1. hexagonal Y₂RhSi₃ (yttrium rhodium silicide) (space group P6₃/mmc, hexagonal): r2SCAN meta-GGA avg. Bader vol. (Y) 15.1 Å³, avg. Bader vol. (Rh) 23.6 Å³, avg. Bader vol. (Si) 20.1 Å³
2. Mg3Pt12Zn (space group P4/mmm): r2SCAN meta-GGA unscreened plasma energy of the conduction electrons 5.84 eV, lowest bare plasma energy over all polarisations 5.49 eV, energy of the lowest plasmon mode 20.20 eV, quasi-static Q_LSPR (−ε_1/ε_2) at 633 nm 0.31, fraction of incident sunlight absorbed by an opaque specimen 30 %, visible light transmission (VLT) through a 10 nm film 16 %
3. Cu6OF11 (space group Amm2): r2SCAN meta-GGA site-resolved magnetic moment (O) 0.14 Bohr magnetons
4. triclinic Re₄Xe₃O₁₀F₁₄ (space group P1̄, triclinic): r²SCAN+rVV10 shifted to the HSE06 gap long-wavelength refractive index 1.87, high-frequency relative permittivity 3.51, index of refraction at 589 nm 1.93, long-wavelength birefringence 0.349, 589 nm birefringence 0.411, V_d 19
5. monoclinic C₅H₁₀N₂O₆ (space group P2₁, monoclinic): r²SCAN+rVV10 m_e* 35.00 mₑ
6. monoclinic Y(OH)₂Br (space group P2₁/m, monoclinic): r²SCAN+rVV10 avg. Bader vol. (Y) 12.8 Å³, avg. Bader vol. (O) 13.5 Å³, avg. Bader vol. (H) 2.2 Å³, avg. Bader vol. (Br) 30.8 Å³
7. tetragonal intermetallic BaSr₂Ag₃ (space group P4/mmm, tetragonal): r2SCAN meta-GGA unscreened plasma energy of the conduction electrons 4.20 eV, lowest bare plasma energy over all polarisations 4.10 eV, energy of the lowest plasmon mode 6.96 eV, fraction of incident sunlight absorbed by an opaque specimen 43 %, visible light transmission (VLT) through a 10 nm film 41 %, width of the energy range where the principal components of Re ε differ in sign 0.00 eV
8. monoclinic Ba₃ErNp₂O₉ (barium erbium neptunium oxide) (space group Cm, monoclinic): r2SCAN meta-GGA (remark: 4f levels left out) convex hull distance ΔE_hull 15 meV atom⁻¹, ρ 7.98 g/cc, net magnetic moment excluding 4f moments 0.00 μB per formula unit